Computed values

At the DFT-PBEsol level, orthorhombic BaSrZr<sub>2</sub>O<sub>6</sub> [Cmmm, #65] shows an energy relative to the Fm-3m phase of -9.46 meV per atom.
According to DFT (LDA), hexagonal zirconium(IV) sulfide [P6<sub>3</sub>/mmc, #194] has an energy relative to the Fm-3m phase of -45.69 meV per atom.
According to LAK, Pb2ZrNbO6 [R3m] (remark: doubtful: it includes the strain energy of another functional's geometry) has an energy relative to the Fm-3m phase of -7.32 meV per atom.
At the revTPSS level, tetragonal cuprous telluride [I4<sub>1</sub>/amd, #141] (remark: doubtful: it includes the strain energy of another functional's geometry) shows an energy relative to the Fm-3m phase of 86.42 meV per atom.
At the rigid-ion Morse (force field) level, Ba2ZrTiO6 [Fm-3m] (started as R3m) shows an energy relative to the Fm-3m phase of 0.00 meV per atom.
At the DFT-r2SCAN level, anticotunnite sodium sulphide shows an energy relative to the Fm-3m phase of 33.56 meV per atom.